DFT results

## Sr₅N₂Se₂ (C2/m, no. 12)
PET-OMat-S (machine-learned potential) results
volume: 27 Å³ per atom

## TiNAt (Pmmn, no. 59)
rev-vdW-DF2 results
bulk modulus: 44 GPa

## Cu₃As₂O₈ (P1̄, no. 2), uniaxial strain ∥ [100]: -1.5%
HSE results
remark: not the ground state
longest distance from As to its first shell of neighbours: 1.715 Å
mean transverse strain: 0.523 %

## Li9Mg2GeO3 (P-3m1)
r²SCAN results
formation energy: -1.0 eV per atom

## Sc₄O (Cmce, no. 64)
r²SCAN results
theoretical band gap: 0.0 eV

## FeSbO₄ (I4₁md, no. 109)
PET-OMat-S (machine-learned potential) results
lowest optical phonon at the zone centre (negative if imaginary): 75.05 cm⁻¹

## Ba4CuO5 (I4/m)
r²SCAN results
density: 6.175 g/cm³
mean distance to the nearest neighbour: 2.359 Å
lattice constant a: 8.187 Å
lattice constant c: 5.560 Å
mean distance from the Ba site to its 6 nearest neighbours: 2.737 Å

## Mn2B (I4/mcm), -1.5% uniaxial strain along [100]
r²SCAN results
density of states within about 0.2 eV of the Fermi level: 0.799 states/eV per atom
energy relative to the unstrained cell: 2.796 meV/atom
uniaxial stress, positive in tension: -6.892 GPa

## Mg2ScAl (I4/mmm)
r²SCAN results
volume: 21 Å³ per atom

## C₄H₄Cl₂ (P1̄, no. 2)
vdW-DF-cx results
hole mass (harmonic mean over directions): 3.575 m_e

## LiH3O2 (C2/m), -1.5% biaxial strain in the (001) plane
r2SCAN-L results
hole mass (harmonic mean over directions): 3.416 m_e

## W₂NbS₆ (P6̄m2, no. 187)
PBEsol+DMFT results
largest lasting moment of a d shell in the paramagnet: 0.200 μB
largest instantaneous moment of a d shell: 1.689 μB
mass enhancement of the quasiparticles: 1.117

## NaAlS2 (R-3m)
v2-sregTM results
remark: doubtful
hole mass (harmonic mean over directions): 0.811 m_e

## SrNb₂S₆ (P3̄1m, no. 162)
HSE results
volume: 25 Å³ per atom

## W (Pm-3n), +2% uniaxial strain along [111]
SevenNet-l3i5 (machine-learned potential) results
energy relative to the unstrained cell: 3.795 meV/atom
uniaxial stress, positive in tension: 3.732 GPa

## ScCu₂GeP (I4mm, no. 107)
GGA-PBEsol results
density of states within about 0.2 eV of the Fermi level: 0.470 states/eV per atom

## VW₃O₈ (Pmmn, no. 59)
r²SCAN results
density: 9.342 g/cm³
mean distance to the nearest neighbour: 1.954 Å
lattice constant a: 6.814 Å
lattice constant b: 6.843 Å
lattice constant c: 5.569 Å

## Hf₆Ga₂C (P4/mmm, no. 123)
BEEF-vdW results
volume: 19 Å³ per atom

## Rb₂MoOCl₅ (I4mm, no. 107)
MACE-MPA-0 (machine-learned potential) results
remark: doubtful: it relaxed to a cell whose proportions differ from the given one's by over 8%; without LO-TO splitting
highest zone-center phonon: 875 cm⁻¹

## Mg2HfGeO6 (R3), +2.4% uniaxial strain along [0001]
r²SCAN results
hole mass (harmonic mean over directions): 1.561 m_e
energy relative to the unstrained cell: 3.972 meV/atom
uniaxial stress, positive in tension: 5.379 GPa

## TiNb2Pt4Al (R-3m)
HSE results
remark: doubtful: the cell is unstable against strain in DFT
bulk modulus: 205 GPa

## Ta₂WMoN₄ (P3m1, no. 156)
TPSS results
remark: doubtful: it includes the strain energy of another functional's geometry
formation energy: -0.7 eV per atom

## MgZr3O (Cmcm)
DFT-LDA results
density of states within about 0.2 eV of the Fermi level: 0.640 states/eV per atom

## Ge2HgS2Te (P-3m1)
TM results
density of states within about 0.2 eV of the Fermi level: 0.148 states/eV per atom